gaseous ZnCl2(CO) (name: carbonyldichlorozinc) was studied in ωB97M-V without VV10//ωB97X-D3(BJ) (remark: not checked against measurements), where its rotationally averaged electronic polarisability in the static limit equals 9.63 Å³.
A Zn atom (neighbours O at 1.87, 1.98, 2.02 and 2.03 Å; nearest metal Zn at 3.08 Å) in amorphous In-Ga-Zn oxide (In:Ga:Zn = 2:2:1) (defect-free, quenched sample 1) was studied in LAK ΔSCF on r2SCAN geometries (remark: not checked against measurements; a learned potential made the glass), where its Zn 2p core-level binding energy shift relative to the Zn average in the defect-free film equals 0.00 eV.
The reaction C6H15OSi* + H* → C6H16OSi at a full inhibitor layer of butyl(dimethylamino)dimethylsilane (bound by SiMe2(nBu)(NMe2) + H* → SiC6H15* + C2H7N; 2.5 per nm²) on amorphous HfO2 with 6.7 OH per nm² (1.19 nm² cell) was studied in ωB97M-V//r2SCAN+rVV10 (remark: r2SCAN+rVV10 missed its lab check on layers' densities and losses; one patch of a glass that a learned potential made; other bonds change too), where its energy of reaction to the separated products equals 1.87 eV and its by-product desorption energy equals 1.62 eV.
An O atom (bonded to 4 Zn; 3.63 Å from the defect) at interstitial H (charge -1; as a hydroxyl; nearest metals Zn at 2.4 Å, Zn at 2.4 Å, In at 2.5 Å, In at 2.6 Å and Zn at 3.4 Å) in amorphous In-Zn oxide (In:Zn = 1:3) was studied in DFT-r2SCAN (remark: such values missed their lab check; a learned potential made the glass; it may ionize in a larger cell; metals trap two of the electrons, and in HSE06 such forms are almost never as stable as charge +1), where its electric quadrupole coupling constant C_Q of the O-17 nucleus equals -1.07 MHz and its η (EFG) equals 0.54.
A Zn atom (bonded to 4 O; 1.61 Å from the defect) at an O vacancy (charge +2; the missing O was bonded to 1 In, 1 Ga and 2 Zn; nearest metals Zn at 1.6 Å, In at 2.3 Å, Zn at 2.3 Å, Ga at 2.7 Å and In at 3.4 Å) in amorphous InGaZnO4 generated with a cooling rate of 270 K/ps was studied in DFT-r2SCAN (remark: such values missed their lab check; a learned potential made the glass), where its ⁶⁷Zn C_Q equals 20.1 MHz and its η (EFG) equals 0.14.
Within rev-vdW-DF2, the ring-opening step cyclo[CCH(O)CHCHCHCH]* -> CHCHCHCHCCHO* on the Ir(211) surface (remark: this method missed its lab check) is found to have a forward activation barrier from the adsorbed reactant of 0.56 eV.
Within DFT-PBEsol, the band of the O-H stretch of hydrogen-bonded OH bonded to Si (the 3rd highest in wavenumber of 3 such; one mode per cell) at the reacting site after the step O-H* + Si(nPr)(OMe)3 → O-Si(nPr)(OMe)2* + MeOH on (101) surface of α-cristobalite SiO2 with 4.9 Q³ silanols/nm² (lateral cell size 1.6 nm²) (remark: such values missed their lab check in r2SCAN+rVV10; the product may have lower forms) is found to have a harmonic frequency of 3063 1/cm.
Within RPBE ΔSCF on r2SCAN+rVV10 geometries, a surface Ni atom (bonded to 6 Al and 4 Ni, and to Ti of the adsorbate; 0.1 Å below the adsorbate-free surface's top heavy atom) beside intact adsorbed TiI4 on clean NiAl(110) (at a coverage of 1.08/nm²) (remark: its lab check passed, but had no case like this; at best metastable, as a reacted form is lower) is found to have a Ni 2p3/2 binding energy (referenced to the Fermi level, calibrated to one measured line) of 853.34 eV and a ΔE_B(Ni 2p3/2) relative to the substrate line of 0.46 eV.
HfCl4 adsorbed on OH/NH-covered β-Si3N4(0001), with 6.0 OH nm⁻² and 6.0 NH nm⁻² (lateral cell area: 1.50 nm²) was studied in transition-state theory on optB88-vdW//r2SCAN+rVV10 (remark: not checked against measurements; includes a surface proton's move; the slab has a lower form), where its activation energy of non-dissociative desorption at 250 °C (Arrhenius) equals 1.40 eV, its log10 of the rate constant for non-dissociative desorption in s⁻¹ at 150 °C equals 0.6, its log10 of the rate constant for non-dissociative desorption in s⁻¹ at 250 °C equals 3.8, its log10 of the rate constant for non-dissociative desorption in s⁻¹ at 350 °C equals 6.0 and its log10 of the rate constant for non-dissociative desorption in s⁻¹ at 450 °C equals 7.5.
Within r2SCAN-D4//ωB97X-D3(BJ), the gas-phase dissociative ionization e⁻ + SiH2(OH)2 → SiH2(OH)⁺ + OH + 2 e⁻ (remark: not checked against measurements) is found to have a reaction threshold energy from thermochemistry at 0 K of 12.82 eV.
Within HSE06-D3(BJ)//r2SCAN+rVV10, the reaction GeH3C4H9(g) → GeH2C4H9* + H* (dissociative adsorption) at two bonded surface atoms (bare Si and bare Si) on otherwise H-saturated Si(110) (1.25 nm² slab cell) (remark: r2SCAN+rVV10 missed its lab check on barriers; other bonds change too; the product isn't quite the equation's) is found to have a reverse reaction barrier of 1.11 eV.
Within harmonic transition-state theory on optB88-vdW//rev-vdW-DF2, the surface step CH3C(O)CHCHCHC* + O* → CH3C(O)CHCCHC* + OH* on the (0001) face of ruthenium (remark: the same calculation in rev-vdW-DF2 missed its lab check on barriers) is found to have a log10 k_fwd (s⁻¹ per site, unit coverages) at 200 °C of -2.9, a log10 k_fwd (s⁻¹ per site, unit coverages) at 300 °C of -0.1, a log10 k_fwd (s⁻¹ per site, unit coverages) at 400 °C of 1.9 and a log10 of the site-normalized backward rate constant in s⁻¹ at unit coverages, 300 °C of 3.3.
The reaction MoCl5 → MoCl4* + Cl* at a full inhibitor layer of (dimethylamino)trimethylsilane (bound by SiMe3(NMe2) + H* → SiC3H9* + C2H7N; 3.0 per nm²), less one molecule per cell, on monoclinic ZrO2(-111), hydroxylated (4.5 bridging OH per nm²) (A = 1.33 nm², P = 10 Pa) was studied in transition-state theory on HSE06-D3(BJ)//r2SCAN+rVV10 (remark: not checked against measurements; with estimated vibrations), where its decadic logarithm of the rate coefficient in s⁻¹ for reaction out of the adsorbed state at 400 °C equals 9.5.
Within HISS, O-deficient site (V_O) with 2 Cl added, close to the a-SiO2/a-InGaZnO4 interface (0.8 Å into the a-InGaZnO4 from interface 1) (remark: one site in one model; a metastable level in HSE06; includes a wider rearrangement of the stack; the same calculation in HSE06 missed its lab check) is found to have a defect level (+1/0) above E_V of a-InGaZnO4 of 1.54 eV.
Within ωB97M(2)//PBE0-D3(BJ), the gas-phase reaction Zn(NiPr2)2 → ZnH(NiPr2) + iPrN=CMe2 (remark: not checked against measurements) is found to have a one-step activation enthalpy at 298 K of 171.4 kJ/mol.
Within r2SCAN+rVV10, wurtzite AlN co-doped with Ga (12.5% of cation sites) and La (12.5% of cation sites) (zero stress, one Al36Ga6La6N48 special quasirandom structure (SQS)) is found to have an effective coordination number of aluminum of 4.0, a mean bond length around Al of 1.909 Å, an effective coordination number of lanthanum of 3.9, a mean bond length around La of 2.313 Å, an effective coordination number of gallium of 3.9 and a mean bond length around Ga of 1.975 Å.
Within transition-state theory with Eckart tunneling on ωB97M-V//ωB97X-D3(BJ), SiH3N(CH3)2 + Al(CH3)2Cl → SiH2ClN(CH3)2 + AlH(CH3)2 (gas-phase ligand exchange) (remark: not checked against measurements) is found to have a log10 of the bimolecular rate constant in cm³/(molecule·s) at 100 °C (high-pressure limit) of -22.3, a log10 of the bimolecular rate constant in cm³/(molecule·s) at 200 °C (high-pressure limit) of -21.0, a log10 of the bimolecular rate constant in cm³/(molecule·s) at 300 °C (high-pressure limit) of -20.0 and a log10 of the bimolecular rate constant in cm³/(molecule·s) at 400 °C (high-pressure limit) of -19.4.
An ordered monolayer of the phosphonic acid C6H7O3P (R-PO(OH)2 → RPO3H* + ½ H2, R = phenyl) on (100) face of bare copper (molecular coverage 5.26 nm⁻², 2 per periodic cell) was studied in r2SCAN+rVV10 on rev-vdW-DF2 geometries (remark: not checked against measurements), where its bare-substrate work function equals 4.66 eV.
Within PBE0-D3(BJ)//ωB97X-D3(BJ), gaseous SnMe3(Me-amd) (name: (N,N'-dimethylacetamidinato)trimethyltin) (remark: not checked against measurements) is found to have a vertical ionization potential of 7.31 eV and an adiabatic ionisation potential (AIP) of 6.96 eV.
Br* + NH3* → HBr* + NH2* on Si-terminated C54-structured TiSi2(111) was studied in RPBE//rev-vdW-DF2, where its E_a relative to separately adsorbed reactants equals 1.16 eV.
Within DFT (LDA), oxygen-doped wurtzite Al0.83Sc0.17N (6.25% of the anion sites) with 2.08% compensating cation vacancies (zero stress, one Al39Sc8N45O3 special quasirandom structure (SQS)) (remark: not checked against measurements) is found to have a lattice constant a of 3.165 Å and a unit-cell dimension along the c axis of 4.932 Å.
Within RPBE ΔSCF on r2SCAN+rVV10 geometries, a surface Rh atom (bonded to 9 Rh, and to C of the adsorbate; 0.1 Å above the adsorbate-free surface's top heavy atom; one of 6 alike) beside reacted W(CO)6 (split into C4O4W (on Rh) and 2 × CO (on Rh)) on clean (111) surface of rhodium (at a coverage of 1.01/nm²) (remark: its lab check passed, but had no case like this; other products may be lower) is found to have a Rh 3d5/2 binding energy (referenced to the Fermi level, calibrated to one measured line) of 306.87 eV and a ΔE_B(Rh 3d5/2) relative to the substrate line of -0.35 eV.
polar orthorhombic (Pca21) Hf0.5Zr0.5O2 with Sb on 6.25% of the cation sites and compensating vacancies on 1.56% of the O sites (stress-free, one quasi-random Hf15Zr15Sb2O63 cell, uniform polarization reversal with the polar and spacer layers swapping roles) was studied in r2SCAN+rVV10 (remark: this method missed its lab check; another path to the same state is lower; real films switch at far lower fields), where its intrinsic E_c from the steepest slope of the path (forward) equals 17.6 MV/cm and its intrinsic coercive field from the maximum slope of the switching path, backward equals 13.5 MV/cm.
A F-for-C substitution in 4H-silicon carbide (Wyckoff 2b site with 4 Si neighbours, mean distance 1.88 Å, under the most favourable growth conditions, Δμ_F = -4.24 eV and Δμ_C = -0.59 eV relative to the elemental phases) was studied in r2SCAN with HSE06 band edges (remark: not checked against measurements), where its formation energy (charge +2, Fermi level at VBM) equals 1.91 eV, its formation energy (charge +1, Fermi level at VBM) equals 3.23 eV, its formation energy (charge 0, Fermi level at VBM) equals 5.98 eV, its formation energy (charge -1, Fermi level at VBM) equals 9.04 eV and its E_form (E_F at midgap) equals 4.80 eV.
the dissociation of adsorbed N2 into 2 N adatoms on Mo(110) with CN preadsorbed at 5.3 nm⁻² (simulation cell of 1.12 nm² in the surface plane) was studied in harmonic transition-state theory on optB88-vdW//rev-vdW-DF2 (remark: the same calculation in rev-vdW-DF2 missed its lab check on clean surfaces' barriers; the layer rearranges into a higher form than its reference, and a lower one may exist; any barrier to entering the layer is left out), where its log10 of the reactive uptake coefficient at 300 °C, excluding site blocking by the layer equals -4.7.
Within RPBE, the jump of one host Ti atom into a neighboring Ti vacancy in Ti5Si3 (P63/mcm) (3.22 Å jump with fractional vector -0.25, 0.25, 0, from the 6g Ti site to an equivalent one) (remark: not checked against measurements; not relaxed in its magnetic state) is found to have a forward hop barrier of 2.00 eV.
Within DD-RSH-CAM, a Gd-for-Sn substitution in tetragonal rutile tin dioxide is found to have a nearest-neighbour Gd–O distance, charge state +1 of 2.12 Å, an off-center displacement of Gd (charge state +1) of 0.47 Å, a nearest-neighbour Gd–O distance, charge state 0 of 2.16 Å, an off-center displacement of Gd (charge state 0) of 0.23 Å, a nearest-neighbour Gd–O distance, charge state -1 of 2.23 Å and an off-center displacement of Gd (charge state -1) of 0.00 Å.
Within r2SCAN-D4//ωB97X-D3(BJ), gaseous RhCp(PMe3) (name: (cyclopentadienyl)(trimethylphosphine)rhodium) (remark: the singlet is spin-contaminated, so the true gap may differ much; a ground state's spin is unsure) is found to have a triplet-to-singlet electronic energy change of 0.11 eV.
an O vacancy near the interface of SiO2 on relaxed Si0.25Ge0.75(001) (0.1 Å into the Si0.25Ge0.75 from interface 1, total charge 0, reaction: Si-Si + H2 → Si-H + H-Si) was studied in r2SCAN + transition-state theory with a kT/h prefactor (remark: one path at one site in one model; not checked against measurements), where its decadic logarithm of the ZPVE-corrected rate constant of the reverse reaction in s⁻¹ at 125 °C equals -6.8 and its decadic logarithm of the ZPVE-corrected rate constant of the reverse reaction in s⁻¹ at 400 °C equals 1.5.
Within scalar-relativistic r2SCAN, an isolated pair of neutral Kr and Au atoms (lowest electronic state found, classical scattering by the repulsive part of the potential, Kr striking Au at rest, by laboratory energy) (remark: not checked against measurements) is found to have a nuclear stopping cross section per target atom at a projectile energy of 143 eV of 304 eV Å², a nuclear stopping cross section per target atom at a projectile energy of 428 eV of 595 eV Å², a nuclear stopping cross section per target atom at a projectile energy of 1425 eV of 1140 eV Å² and a nuclear stopping cross section per target atom at a projectile energy of 4276 eV of 1880 eV Å².
Within ωB97X-D3(BJ), gaseous Ag(N2) (name: (dinitrogen)silver) is found to have an energy of zero-point vibrations of 0.161 eV.
Within DFT (LDA), a (100)-oriented TiO2/SiO2 superlattice in the rutile structure (3 + 1 cation layers per period, relaxed at zero stress, P2/m, referred to the ideal rutile unit cell axes) (remark: the same calculation in r2SCAN+rVV10 missed its lab check; undoped rutile TiO2 comes out much too soft) is found to have an a-axis soft-mode frequency of 198 1/cm, a soft-mode wavenumber along b of 198 1/cm, a frequency of the soft mode polarized along c of 145 1/cm, a relative weight of the soft mode in the phonon part of the permittivity (E ∥ a) of 0.19, a fraction of the b-axis ionic permittivity due to the soft mode of 0.48 and a fraction of the c-axis ionic permittivity due to the soft mode of 0.73.